{"compound": "Ti3Os4Si", "space_group": "Im-3m", "method": "r²SCAN", "formation enthalpy [eV/atom]": -0.74}
{"compound": "SrZn2Ga2N4", "space_group": "P4/m, tetragonal", "method": "r²SCAN", "density [g cm⁻³]": 6.11, "formation energy with respect to competing phases [meV atom⁻¹]": 26, "cohesive energy [eV/atom]": 3.79}
{"compound": "Rh2NbAl", "space_group": "I4/mmm", "system": "(112) surface", "method": "RPBE", "H adsorption energy (RPBE) [eV]": -0.37}
{"compound": "Ti4TaNbO13", "space_group": "P2/m, monoclinic", "method": "r²SCAN", "magnetization M [Bohr magnetons per atom]": 0.00}
{"compound": "La3N2F2(0001) surface", "space_group": "R-3m, rhombohedral", "method": "r2SCAN+D4", "work function Φ [eV]": 2.90}
{"compound": "EuW18S35", "space_group": "P3m1, trigonal", "method": "r2SCAN+rVV10", "volume per atom [Å3/atom]": 18.4}
{"compound": "La5Y3O12(111) surface", "space_group": "P1, triclinic", "method": "r²SCAN", "surface energy γ [J/m²]": 1.08}
{"compound": "rhombohedral bismuth ferrite", "space_group": "R3c, rhombohedral", "system": "ion: O, by: vacancy, directions: 3", "method": "r2SCAN+U (on a learned potential's structures, which DFT didn't relax again where its forces were small, with any size correction from that potential's own relaxations)", "remark": "here with no correction for the supercell's size", "3D O vacancy migration barrier [eV]": 0.35}
{"compound": "Cd2Al2S5", "space_group": "P-3m1", "method": "r²SCAN", "magnetization M [Bohr magnetons per atom]": 0.00}
{"compound": "AgScHfO4(010) surface", "space_group": "Pmc21, orthorhombic", "method": "r²SCAN", "E_vac − E_VBM [eV]": 6.11}
{"compound": "La4Ni2O9", "space_group": "P42/nnm", "method": "r2SCAN+U", "density [g cm⁻³]": 7.08, "formation energy with respect to competing phases [meV atom⁻¹]": 89, "D(EF) [per eV per atom]": 0.10}
{"compound": "Pt2Al2Si", "space_group": "P-3m1", "method": "r²SCAN", "modulus of rigidity [GPa]": 55, "E [GPa]": 149}